{"compound": "SnPbO2", "space_group": "Cmc21", "system": "+4.5% biaxial strain in the (001) plane", "method": "HSE06@PBE", "theoretical band gap [eV]": 2.21}